r²SCAN predicts that Cd3Al3Sb3S2O in Cm has a mean nearest-neighbour distance of S of 2.272 angstrom and a mean nearest-neighbour distance of O of 1.784 angstrom.

r²SCAN gives ZnC4H4S4 in C2 a mean nearest-neighbour distance of S of 1.684 angstrom.

r²SCAN+D3(BJ) predicts that ZrTiSe2S4 in Pm has a mean nearest-neighbour distance of S of 2.205 angstrom and a mean nearest-neighbour distance of Se of 2.451 angstrom.